Computed values

crystal	case	functional	remark	energy of solution of Nd from hexagonal Nd$_{2}$O$_{3}$, releasing monoclinic HfO$_{2}$ [eV per Nd]	magnitude of the doping-induced change in the vacuum-level step [eV]
unsupported 6-cation-layer HfO$_{2}$ (001) slab cleaved from the monoclinic P21/c phase	2×1 cell, bare, doped with 2 Nd for Hf and 1 O vacancy per 53 Å² cell, dopants in the middle layers	LDA on r2SCAN+rVV10 geometries	not checked against measurements; the doped film is only metastable	0.892	0.53